Calculated properties

| Formula | Space group | Case | Method | Remark | Top optical phonon [cm⁻¹] |
|---|---|---|---|---|---|
| BeHgZn2S4 | R3m | uniaxially strained by -0.75% along [1-100] | DFT (PBEsol) | without LO-TO splitting | 591 |